Within DD-r2SCANH, silver replacing zirconium (Ag$_{Zr}$) (8-fold site) in Zr$_3$GeO$_8$ (I$\bar{4}$2m, #121) (1 in every 6 substituted) (remark: doubtful: the k-mesh, or the interpolation on it, may be too coarse) is found to have a calculated gap between filled and empty levels of 0.794 eV.
Rh substituting for Co in Mn2CoAl (F-43m) (1 in 8) was studied in HSE06 (remark: doubtful: the moment doesn't fit the electron count, so bands are partly filled on this k-mesh), where its calculated gap between filled and empty levels equals 0.000 eV, its net spin moment of the cell equals 64.75 μB and its largest spin moment on one atom equals 3.801 μB.
A neutral boron vacancy (V$_{B}$) in Co$_4$B$_6$O$_{13}$ (I$\bar{4}$3m, #217) (simulation box of 46 atoms) was studied in LDA (remark: not the ground state), where its calculated gap between filled and empty levels equals 0.000 eV.
Within HSEsol, zirconium replacing tantalum (Zr$_{Ta}$) in 1:2 ordered perovskite Ba$_3$CoTa$_2$O$_9$ (1 in every 4 substituted) is found to have a calculated gap between filled and empty levels of 0.000 eV, a net spin moment of the cell of 7 μB and a largest spin moment on one atom of 3.007 μB.